First-principles data

crystal	symmetry	case	theory	electron affinity [eV]
ordered PbS0.8Se0.2	C2/m	(100) slab, 6.2 Å thick film	PW91	3.99
InGa2N3	Cmc21	(100) slab, 9.9 Å thick film	HSE06@PBE	4.52